First-principles data

Sr2CaSe3 (P-3m1, #164) was studied in MS2, where its theoretical bandgap equals 2.6 eV. Sc2RuPd (P4/mmm, #123) was studied in PET-OMat-S (machine-learned potential), where its ΔHf equals -0.8 eV/atom.